Calculated properties

bare hexagonal La2O3(0001), gain peak (mostly the antisymmetric C-H stretch of CH3 bonded to Si; the lower in wavenumber of 2 such) in the infrared difference spectrum (after less before, reacting groups only, field normal to the surface, 20 cm-1 line width) of the step SiMe3(NMe2) → SiMe3* + NMe2*, 1.2 nm² cell
functional: r²SCAN+rVV10
remark: such values missed their lab check in r2SCAN+rVV10; the product may have lower forms
harm. freq.: 3056 cm-1

amorphous Ga2O3, Ga atom (bonded to 5 O; 3.74 Å from the defect) at interstitial H (charge -1; as a hydroxyl; nearest metals Ga at 2.4 Å, Ga at 2.6 Å, Ga at 3.0 Å, Ga at 3.4 Å and Ga at 3.4 Å)
functional: r2SCAN meta-GGA
remark: such values missed their lab check; a learned potential made the glass; metals trap two of the electrons; includes a lasting rearrangement of the glass
⁷¹Ga quadrupole coupling C_Q (eQV_zz/h): -22.7 MHz
electric field gradient asymmetry parameter: 0.19

amorphous In-Ga-Zn oxide (In:Ga:Zn = 5:1:6), O atom (bonded to 3 In; 2.71 Å from the defect) at an O vacancy holding one H (charge +1; as H on metal; the missing O was bonded to 3 In; nearest metals In at 2.1 Å, In at 2.3 Å, In at 2.5 Å, Zn at 3.4 Å and In at 3.5 Å)
functional: LAK on r²SCAN geometries
remark: such values missed their lab check; a learned potential made the glass
electric quadrupole coupling constant C_Q of the O-17 nucleus: 2.79 MHz

gas-phase protolysis Rh(EtCp)(chd) + HCl → Rh(chd)Cl + EtCpH, EtCpH: 1-ethylcyclopentadiene, chd: 1,3-cyclohexadiene
functional: transition-state theory with Eckart tunneling on ωB97M-V//ωB97X-D3(BJ)
remark: this method missed its lab check on rates
log10 k_HPL at 100 °C (k in cm³/molecule/s): -26.2
log10 k_HPL at 200 °C (k in cm³/molecule/s): -23.5
log10 k_HPL at 300 °C (k in cm³/molecule/s): -21.8
log10 k_HPL at 400 °C (k in cm³/molecule/s): -20.5

freestanding (101)-oriented ZrO2 thin film 7 cation layers thick, cut from the ferroelectric orthorhombic Pca2_1 phase, polar axis: c, adsorbates: none
functional: r²SCAN+rVV10
remark: this method missed its lab check; it may have no barrier to the lower form; only metastable
relaxation of the metal-layer spacing d_1,2 compared with the bulk crystal (first layer on the positive side of the polarization): -0.4 %
relaxation of the metal-layer spacing d_2,3 compared with the bulk crystal (first layer on the positive side of the polarization): -2.8 %
relaxation of the metal-layer spacing d_3,4 compared with the bulk crystal (first layer on the positive side of the polarization): -5.5 %
relaxation of the metal-layer spacing d_4,5 compared with the bulk crystal (first layer on the positive side of the polarization): 6.0 %
relaxation of the metal-layer spacing d_5,6 compared with the bulk crystal (first layer on the positive side of the polarization): 8.3 %
relaxation of the metal-layer spacing d_6,7 compared with the bulk crystal (first layer on the positive side of the polarization): -16.2 %

reaction SiH2Cl2* → SiH2Cl* + Cl* on Si-terminated IrSi(011) (axes b < a < c) precovered with 4.4 PF3 per nm², supercell area of 1.57 nm²
functional: harmonic transition-state theory on RPBE//rev-vdW-DF2
base-10 logarithm of the per-site reverse rate constant in s⁻¹ at 300 °C and unit coverages: 2.1
log10 of the reactive sticking probability at 300 °C, assuming no blocking by the layer: -24.1

bare Mo(110), C atom (bonded to 3 H and N) of intact adsorbed MeNH2, coverage 0.89 per nm²
functional: PBEsol ΔSCF on r²SCAN+rVV10 geometries
remark: not checked against measurements
core-level C 1s binding-energy shift (relative to C bonded to 3 H and N in gaseous MeNH2, after adding the adsorbate-free surface's work function): -1.03 eV

interstitial Zn in amorphous Ru72B28, geometry-optimized from the largest cavities, site average
functional: RPBE on r²SCAN geometries
remark: not checked against measurements; a learned potential made the glass
insertion energy relative to bulk Zn: 0.86 eV